formula, symmetry, case, theory, remark, result
"a-InGaZnO4 (low density, 5.53 g/cc)", -, "O atom (bonded to 1 In, 1 Ga and 1 Zn; to 1 In, 1 Ga and 2 Zn without the defect; 3.99 Å from the defect) at interstitial H (charge +1; as a hydroxyl; nearest metals In at 2.6 Å, Ga at 2.6 Å, In at 3.0 Å, Ga at 3.0 Å and Zn at 3.5 Å)", r2SCAN, such values missed their lab check; a learned potential made the glass; includes a lasting rearrangement of the glass, ¹⁷O quadrupolar coupling constant C_Q 2.95 MHz; quadrupolar asymmetry 0.46
SrHgPb, P63mc, r2SCAN structure, r2SCAN + Boltzmann transport with a constant mean free path, not checked against measurements, "transverse ordinary magnetoresistance Δρ/ρ0 (three-axis mean, B × mean free path = 100 T·nm) 6.4 %; transverse ordinary magnetoresistance Δρ/ρ0 (three-axis mean, B × mean free path = 1000 T·nm) 170 %; orbital magnetoresistance with field parallel to current (average of three axes, B times mean free path = 100 T nm) 1.9 %; orbital magnetoresistance with field parallel to current (average of three axes, B times mean free path = 1000 T nm) 22 %"